surface reaction AlH(CH3)2* → Al(CH3)2* + H* over NiAl(110) (Al/Ni termination) at an iPr-amd coverage of 1.2 per nm², 1.64 nm² cell, iPr-amd: N,N'-diisopropylacetamidinate by r²SCAN+rVV10//rev-vdW-DF2 (remark: this method puts whole depositions too far uphill) => reaction energy with each species adsorbed separately -0.23 eV
AlHI* → AlH* + I* step on the (101) face of Al/Cu-terminated θ-CuAl2 by rev-vdW-DF2 (remark: this method puts whole depositions too far uphill) => reaction energy with each species adsorbed separately -0.10 eV